Simulation summary

## [Mo(OH)3(H2O)3]+ (solvent: water), geometry: octahedral, multiplicity: 3
B3LYP-D4/C-PCM with 12 explicit outer waters results
average Mo–OH bond length: 1.950 Å
mean Mo–O(water) bond distance: 2.183 Å
⟨nHB⟩ donated to outer-shell waters: 8
⟨nHB⟩ accepted from outer-shell waters: 4.5